DFT results

Sr<sub>2</sub>AgZn<sub>4</sub>Ga<sub>3</sub> (P-4m2), Ag<sub>Zn</sub><sup>0</sup> (site 3 of 3), relative to the pure elements, supercell of 30 atoms by GAM (remark: doubtful: it includes the strain energy of another functional's geometry) -> ΔE<sub>f</sub> 0.22 eV
Ba2CdP2 (Cmc21), (110) surface, 12.9 Å film by r2SCAN -> conduction band minimum below the vacuum level 1.54 eV
SnO<sub>2</sub> (P-3m1), 2D form, 3-layer by rev-vdW-DF2 -> cleavage energy 0.27 J/m^2
Fe<sub>5</sub>Rh<sub>3</sub> (Im-3m) by TM -> computed band gap 0.00 eV
SrMgIn<sub>3</sub> (I-4m2), (100) facet, film thickness 7.0 Å by PBEsol -> surface formation energy 0.79 J/m^2
Pd<sub>3</sub>Se<sub>8</sub> (R-3), Ni<sub>Pd</sub>, 1 of 9 replaced by PBEsol (remark: doubtful: the cells may differ in a second way, such as a distortion that only some of them made, so their differences needn't come from the stated change) -> DOS near E<sub>F</sub> (about ±0.4 eV) 0.629 states/eV per atom
Au<sub>2</sub>Ag<sub>6</sub>Sb (Immm) by PBEsol -> lowest zone-centre optic mode frequency (negative when imaginary) 52.86 1/cm
Sr<sub>4</sub>Ni<sub>4</sub>Sb<sub>3</sub>AsN<sub>2</sub> (P1) by MACE-MPA-0 (machine-learned potential) -> transverse sound velocity v<sub>t</sub> of the polycrystalline aggregate 1.811 km s⁻¹, Debye temperature derived from elastic moduli 218.4 K
Sr<sub>4</sub>Pt<sub>3</sub>P (Pmm2), Na<sub>Sr</sub> (next to 4 P and 3 Pt), 1 of 16 replaced by r2SCAN -> DOS near E<sub>F</sub> (about ±0.4 eV) 0.272 states/eV per atom
BaCuZnAl (R3m), Si<sub>Al</sub>, 1 of 8 replaced by PET-MAD-S 1.6 (machine-learned potential) -> substitution energy E<sub>sub</sub> -0.04 eV
SnSi5C6 (C222), B substituting for C (next to 4 Si), 1 in 12 by r2SCAN -> substitution energy E<sub>sub</sub> 2.17 eV
CoPdNi2 (P3m1) by MACE-MPA-0 (machine-learned potential) -> cell volume per atom 12.2 Å³/atom